First-principles data

| Compound | Symmetry | System | Functional | Result |
|---|---|---|---|---|
| MgTi4N5 | Immm | neutral N interstitial, 50-atom cell, from the pure elements | PBEsol | defect formation energy 3.98 eV |
| MnMg$_3$O$_4$ | Cmmm | Fe atom occupying a Mn lattice site (Fe$_\text{Mn}$), substitution level 1/8 | PBEsol | net spin moment of the cell 1 μB; largest spin moment on one atom 4.212 μB |